First-principles data

| compound | system | method | remark | result |
|---|---|---|---|---|
| Ni interstitial impurity inside a free-standing octahedral (1T) PtSe<sub>2</sub> monolayer | - | HSE | the same atoms are lower as another defect; a charge is only barely stable; such values missed their lab check | transition level above valence band (+1/0) 0.01 eV; transition level below conduction band (+1/0) 1.97 eV; transition level relative to the vacuum level (+1/0) -6.13 eV |
| the aqueous cleavage of the Si-Ge bond of Si(GeH3)2(OH)-GeH3 (a cluster model of SiGe) by HF | 3 further explicit waters, etchant at 1 mol/L, associative path | PBE0-D3(BJ)/SMD//B3LYP-D4 | this method missed its lab check; ωB97M-V's barriers for Ge and SiGe are far above those from measured etch rates | Gibbs energy barrier at 25 °C (largest rise from the reactants or any minimum reached first) 78.3 kJ/mol; log10 of the Eyring rate per bond in s⁻¹ (25 °C, 1 mol/L of etchant) -0.9 |
| gas-phase dissociative ionization e⁻ + Hthd → (CH3)2CC(OH)CHC(O)C(CH3)3⁺ (rearranged) + CH3 + 2 e⁻ | parent molecule: 2,2,6,6-tetramethyl-3,5-heptanedione (enol) | PBE0-D3(BJ)//ωB97X-D3(BJ) | - | thermochemical threshold energy at 0 K 8.72 eV |
| Mn at a (10-11)[1-210] STGB in hcp Ru | replacing Ru, 7.6 solute atoms per nm² | PBEsol + Landauer transport | the same calculation in r2SCAN missed its lab check on pure metals' clean boundaries; the functionals differ widely on the added resistance; what a magnetic solute adds depends strongly on the functional; the functionals differ on the solute's moment; may not be converged | specific resistance of one spin channel alone (spin up) 0.565 fΩ m²; specific resistance of one spin channel alone (spin down) 0.869 fΩ m² |
| freestanding HfO<sub>2</sub> membrane with (010) faces and 6 cation layers, derived from the polar oIII polymorph (Pca2_1) | top and bottom surfaces each losing 1 O per 26 Å² cell and gaining 2 Cl per O lost, polar direction c | r²SCAN+rVV10 | not checked against measurements; the k-mesh can miss a band edge | electron affinity (from the bulk band edge, mean of both faces) 3.91 eV |
| the reaction CH3C(C)CH2* → CH3C(C)CH* + H* on Al-terminated γ-TiAl(110) | - | harmonic transition-state theory on rev-vdW-DF2 | this method missed its lab check on barriers | log10 of the forward rate constant in s⁻¹ (200 °C) 7.3; log10 of the forward rate constant in s⁻¹ (300 °C) 8.2; log10 of the forward rate constant in s⁻¹ (400 °C) 8.9; log10 of the backward rate constant in s⁻¹ (300 °C, per site at unit coverages) 3.9 |
| amorphous oxide with a metal composition of In:Ga:Zn = 3:1:2 | O atom (bonded to 2 In and 2 Zn; 3.89 Å from the defect) at interstitial H (charge -1; as H on metal; nearest metals Ga at 1.8 Å, In at 1.8 Å, Zn at 2.9 Å, In at 3.0 Å and In at 3.3 Å) | r²SCAN | not checked against measurements; a learned potential made the glass; usually not the lowest form at this charge; without the cell's charged background, about 0.2 eV higher per unit of positive charge; with the core hole its sign may differ | initial-state O 1s binding-energy shift (relative to its element's mean in the defect-free film) -0.28 eV; initial-state O 1s binding-energy shift (relative to the same atom without the defect) -0.03 eV |
| the aqueous cleavage of the Si-O bond of Si(OH)3-OTi(OH)3 (a cluster model of a silicate of Ti) by acid hydrolysis with H3O⁺ | 3 further explicit waters, etchant at 1 mol/L, associative path | B3LYP-D4/C-PCM | this method missed its lab check; the metal has fewer neighbors than in many solids, so may react far more easily than its film; the metal may hold too few waters; forms with a further bridge, which can be much lower, were left out | Gibbs energy rise at 25 °C (between the two points that set ωB97M-V's barrier) 58.4 kJ/mol |
| gaseous AlF2Br | - | HSE06-D3(BJ)//r²SCAN+rVV10 | only r2SCAN+rVV10 has a lab check's verdict | dimerisation energy (per dimer, negative if bound) -2.01 eV |
| clean MgO(100) | reaction SiMe3(NMe2) → SiMe3* + NMe2* (dissociative adsorption), lateral cell area of 1.41 nm² | r²SCAN+rVV10 | the saddle covers only part of the step | Si-O distance at the transition state (a bond that the reaction forms) 1.90 Å; N-Mg distance at the transition state (a bond that the reaction forms) 2.13 Å; Si-N distance at the transition state (a bond that the reaction breaks) 1.96 Å; lower bound on the transition state's imaginary frequency 56 cm-1 |
| interstitial H in non-crystalline Ga-Zn oxide of metal ratio Ga:Zn = 1:1 | structure 6, 162 atoms per cell | r²SCAN | a learned potential made the glass; not checked against measurements | mean energy over all O sites, relative to the most stable form found (charge +1) 0.82 eV; standard deviation of the energy over all O sites (charge +1) 0.40 eV |
| the reaction BH2OC(CH3)(CHC(CH3)(O))* → BHOC(CH3)(CHC(CH3)(O))* + H* on Rh(211) | - | r²SCAN+rVV10//rev-vdW-DF2 | not checked against measurements; a bond is so stretched that an adsorbate may be little more than its pieces; the slab's lower magnetic state isn't used | reaction energy (each species adsorbed separately) -0.24 eV |
| methylated amorphous SiO<sub>2</sub> as a model for SiOCH, with 2.8 Si–CH<sub>3</sub> nm⁻² and 1.4 OH nm⁻² | reaction O-H* + AlEt3 → O-AlEt2* + C2H6 (AlEt3 = triethylaluminium), in-plane cell area 1.45 nm², pressure of the gas 10 Pa | transition-state theory on ωB97M-V//r²SCAN+rVV10 | not checked against measurements; one patch of a glass that a learned potential made; the slab may have a lower form | Arrhenius activation energy of desorption of the gaseous product (250 °C) 0.39 eV; log10 of the rate constant of desorption of the gaseous product in s⁻¹ (250 °C) 11.1 |
| Si–H bond cleavage in the silicon cluster model SiH(SiH<sub>3</sub>)<sub>2</sub>-H by HF<sub>2</sub>⁻ in aqueous solution | extra explicit waters: 3, etchant: 1 M, mechanism: associative | PBE0-D3(BJ)/SMD//B3LYP-D4 | this method missed its lab check | Gibbs energy barrier at 25 °C (largest rise from the reactants or any minimum reached first) 77.2 kJ/mol; log10 of the Eyring rate per bond in s⁻¹ (25 °C, 1 mol/L of etchant) -0.7 |
| amorphous oxide with a metal composition of In:Ga:Zn = 1:3:6 | Zn atom (bonded to 3 O; 3.34 Å from the defect) at an O vacancy holding one H (charge -1; as H on metal; the missing O was bonded to 1 Ga and 2 Zn; nearest metals Ga at 1.5 Å, Zn at 1.7 Å, Zn at 1.8 Å, Zn at 2.7 Å and Ga at 3.3 Å) | r²SCAN | not checked against measurements; a learned potential made the glass; metals trap two of the electrons, and in HSE06 such forms are almost never as stable as charge +1; without the cell's charged background, about 0.2 eV higher per unit of positive charge; with the core hole its sign may differ | initial-state Zn 1s binding-energy shift (relative to its element's mean in the defect-free film) 0.60 eV; initial-state Zn 1s binding-energy shift (relative to the same atom without the defect) -0.06 eV |
| clean GaAs(111)B-(2×2) surface | neutral Si atom on Ga's site, lateral cell area of 1.66 nm² | RPBE//r²SCAN+rVV10 | r2SCAN+rVV10 missed its lab check | segregation energy from the sixth atomic layer to the fourth atomic layer (negative if favourable) 0.01 eV |